Simulation summary

AlZnLa$_{3}$S$_{7}$ in P6$_{3}$, #173, H$_{i}$ defect, in the growth environment that most promotes this defect / r2SCAN with HSE06 band edges / formation energy with Fermi level at valence band top (charge +1) -0.19 eV / formation energy with Fermi level at valence band top (charge -1) 3.69 eV
Cr$_{2}$PbK$_{2}$O$_{8}$ in R-3m, #166, (0001) face, top layer K, then 3 O / r²SCAN / outer atoms move out from slab middle (K) -0.12 Å
CaSrSi in Pnma, #62, v$_{Ca}$ defect / HSE / transition level above valence band (+4/+3) 0.08 eV / transition level below conduction band (+4/+3) 0.78 eV / transition level above valence band (+3/+2) 0.25 eV / transition level below conduction band (+3/+2) 0.61 eV / transition level above valence band (+2/-2) 0.28 eV / transition level below conduction band (+2/-2) 0.58 eV
SnBa$_{3}$TeS$_{4}$ in Cmcm, #63, Nd$_{Ba}$ defect, 4c site (0, 0.05, 0.25) / r2SCAN+rVV10 with HSE06 band edges / zero phonon line (hole capture at charge -1) 1.55 eV / relaxation energy (hole capture at charge -1) 0.70 eV / mean phonon energy (hole capture at charge -1) 27 meV / lower bound on the Huang Rhys factor (hole capture at charge -1) 26.3 / classical barrier to nonradiative capture (hole capture at charge -1) 0.26 eV / emission peak if radiative (hole capture at charge -1) 0.85 eV